Compound	Symmetry	Case	Method	Remark	Result
(110) chalcopyrite MgGeAs2 surface	-	-	PET-MAD, on structures that it relaxed and DFT didn't	on (110), with the saddle 0.79 eV below the gas	barrier to splitting gaseous H2S by a learned potential, which relaxed the structures 0.00 eV
Pb4SnTe5	R-3m	(10-17) surface	PET-MAD, on structures that it relaxed and DFT didn't	on (10−17), S next to Pb, H to Te	barrier to splitting gaseous H2S by a learned potential, which relaxed the structures 0.24 eV; barrier to splitting adsorbed H2S by a learned potential, which relaxed the structures 0.71 eV; transition-state energy for splitting H2S by a learned potential, which relaxed the structures 0.24 eV
(110) chalcopyrite GaCuTe2 surface	-	-	PET-MAD, on structures that it relaxed and DFT didn't	on (110), with the saddle 0.30 eV below the gas	barrier to splitting gaseous H2S by a learned potential, which relaxed the structures 0.00 eV